Computed values

formula	space group	method	remark	result	measured
δ-AuSn	P6_3/mmc, #194	anisotropic Eliashberg theory in r2SCAN	-	superconducting temperature by anisotropic Eliashberg theory in r2SCAN 0.8 K	superconducting temperature 1.25 K (B8_1)
rhombohedral strontium silver tin telluride (SrAg2Sn2Te4)	R-3m, #166	hybrid DFT (HSE06)	-	calculated least direct gap 1.30 eV	-
cubic ordered K0.25Na0.75Cl	Pm-3m, #221	DFT (r2SCAN)	without LO-TO splitting	highest zone-center phonon frequency 245 cm-1	-
monoclinic Ge(NH3)Br2	Cm, #8	hybrid DFT (HSE06)	-	calculated band gap 3.8 eV	-
Ba2LaGaO5	Ima2	DFT (r2SCAN)	-	calculated band gap 4.3 eV	-
hexagonal hafnium beryllium arsenide (HfBeAs)	P6_3/mmc, #194	DFT (r2SCAN)	-	density 9.88 g/cm³; energy above competing phases 372 meV/atom; cohesive energy 4.76 eV/atom; states at Fermi level 0.53 per eV per atom	-
tetragonal Sr2AlSbO6	P4/mmm, #123	a calculation of effective masses (r2SCAN on HSE06's structure, without spin-orbit coupling)	-	mean hole mass 2.45 mₑ; density-of-states mass of the electrons 0.34 mₑ; electron mass in the lightest direction 0.34 mₑ; electron mass in the heaviest direction 0.35 mₑ; electrons' distance to the next band at their edge 3.01 eV; density-of-states mass of the holes 4.01 mₑ	-
hexagonal La-Zn-Ga compound LaZn4Ga	P-6m2, #187	DFT (PBEsol)	-	volume 18 Å³/atom	-
tetragonal palladium cadmium arsenide (Pd5CdAs)	P4/mmm, #123	r2SCAN+rVV10	-	share of sunlight that a flat surface absorbs 39 %; plasmonic quality −ε1/ε2 at 800 nm 0.37	-
cubic antimony selenobromide	F-43m, #216	hybrid DFT (HSE06)	-	calculated band gap 1.8 eV	SbSeBr (Pnma): band gap 1.92 eV (single crystal, photoconductivity spectrum)
KSn2I4Br	I4/mcm	hybrid DFT (HSE06)	-	calculated band gap 2.4 eV	-
TiTa2C2	R-3m	DFT (PBEsol)	-	phonon-limited resistivity at 300 K 16 μΩ cm	-